Simulation summary

According to SevenNet-0 (machine-learned potential), the (100) surface of BaGa [I4/mmm] (7.3 Å film) has a surface energy σ of 0.3 J m⁻².
According to HISS, an Ag5Al(010) slab [Cmmm, no. 65] (d_slab = 18.1 Å) (remark: doubtful: it includes the strain energy of another functional's geometry) has a surface energy σ of 0.9 J m⁻².
According to r2SCAN, a CuZn3Ga(010) slab [Cmcm, no. 63] (d_slab = 5.7 Å) has a surface energy σ of 1.0 J m⁻².
At the MS-PBEl level, a Ba2SiO2S2(010) slab [P21/m, no. 11] (d_slab = 9.1 Å) (remark: doubtful: it includes the strain energy of another functional's geometry) shows a surface energy σ of 0.4 J m⁻².
At the SevenNet-0 (machine-learned potential) level, a HfZrCSi(110) slab [P4/mmm, no. 123] (d_slab = 12.5 Å) shows a surface energy σ of 0.8 J m⁻².
According to HSE06, a LaCuRhGe2(100) slab [I-4m2, no. 119] (d_slab = 4.2 Å) (remark: doubtful: it includes the strain energy of another functional's geometry) has a surface energy σ of 1.2 J m⁻².
According to HSE06, a LaSc2Al2(100) slab [P4/mbm, no. 127] (d_slab = 12.8 Å) (remark: doubtful: it includes the strain energy of another functional's geometry) has a surface energy σ of 1.4 J m⁻².
At the HSE06 level, the (10-10) surface of Y3Ag3Si2Ge [P-62m] (18.1 Å film) (remark: doubtful: it includes the strain energy of another functional's geometry) shows a surface energy σ of 1.5 J m⁻².
According to WC, an Au5In(110) slab [P2/m, no. 10] (d_slab = 11.4 Å) (remark: doubtful: it includes the strain energy of another functional's geometry) has a surface energy σ of 1.2 J m⁻².
According to HSE06, a Zr6C5O(010) slab [C2/m, no. 12] (d_slab = 9.9 Å) (remark: doubtful: it includes the strain energy of another functional's geometry) has a surface energy σ of 4.1 J m⁻².
At the r2SCAN level, a Hf3Rh2PdAl3(10-10) slab [P-62m, no. 189] (d_slab = 18.5 Å) shows a surface energy σ of 2.3 J m⁻².
According to PBEsol, the (100) surface of TiNi2Al5 [I4/mmm] (3.9 Å film) has a surface energy σ of 2.0 J m⁻².
According to PBEsol, a SrYGa4(100) slab [I-4m2, no. 119] (d_slab = 8.4 Å) has a surface energy σ of 1.1 J m⁻².
At the MACE-MPA-0 (machine-learned potential) level, a V2MoCr(110) slab [Fm-3m, no. 225] (d_slab = 10.5 Å) shows a surface energy σ of 2.6 J m⁻².
According to HSE12s+SOC, a RbLiHgF6(11-20) slab [P312, no. 149] (d_slab = 8.1 Å) (remark: doubtful: it includes the strain energy of another functional's geometry) has a surface energy σ of 0.0 J m⁻².
At the r2SCAN level, a ScAuZnAl(110) slab [F-43m, no. 216] (d_slab = 6.8 Å) shows a surface energy σ of 1.2 J m⁻².